HSE06 on r2SCAN geometries run on amorphous InGaZnO4, Ga atom (bonded to 4 O; 3.14 Å from the defect) at an O vacancy (charge +2; the missing O was bonded to 1 In, 1 Ga and 2 Zn; nearest metals Zn at 1.9 Å, Ga at 2.1 Å, Zn at 2.5 Å, In at 3.0 Å and Ga at 3.1 Å) (remark: such values missed their lab check; a learned potential made the glass) finished: quadrupole coupling C_Q of ⁷¹Ga = -18.1 MHz
optB88-vdW//r2SCAN+rVV10 run on amorphous TiO2 with 4.1×10¹⁴ OH/cm², reaction O-H* + MoCl5 → O-MoCl4* + HCl at a full inhibitor layer of acetylacetone (enol) (bound by Hacac + OH* → C5H7O2* + H2O; 2.0 per nm²), 1.46 nm² supercell (remark: not checked against measurements; one patch of a glass that a learned potential made) finished: transition-state energy (relative to the separated reactants) = -0.69 eV, activation barrier (from the adsorbed state) = 0.41 eV, shift of the transition-state energy by the inhibitor (inhibited less uninhibited surface, each at its best site) = 0.21 eV, reaction energy (from the separated reactants to the adsorbed products) = -1.47 eV, reaction energy (from the separated reactants to the separated products) = -1.15 eV
HSE06 on r2SCAN geometries run on Ga2O3 in the amorphous phase, O atom (bonded to 3 Ga; 3.23 Å from the defect) at interstitial H (charge +1; as a hydroxyl; nearest metals Ga at 2.2 Å, Ga at 2.3 Å, Ga at 2.6 Å, Ga at 2.9 Å and Ga at 2.9 Å) (remark: such values missed their lab check; a learned potential made the glass; includes a lasting rearrangement of the glass) finished: quadrupole coupling C_Q of ¹⁷O = 6.39 MHz
harmonic transition-state theory on rev-vdW-DF2 run on the reaction CH3NH* → CH3* + NH* on Cu(111) (remark: this method missed its lab check on barriers) finished: log10 of the forward rate constant in s⁻¹ (200 °C) = -3.9, log10 of the forward rate constant in s⁻¹ (300 °C) = -1.0, log10 of the forward rate constant in s⁻¹ (400 °C) = 1.2, log10 of the backward rate constant in s⁻¹ (300 °C, per site at unit coverages) = 2.3